DFT results

At the r²SCAN+rVV10, for the best-conducting or the mean polarisation level, BaZr$_{2}$S$_{3}$ in P$\bar{3}$m1, No. 164 (remark: above a zero of ε1 at 2.93 eV that is too damped to count) shows a ħω_p of the lowest plasmon (most conductive polarisation or polarisation average) of 13.01 eV.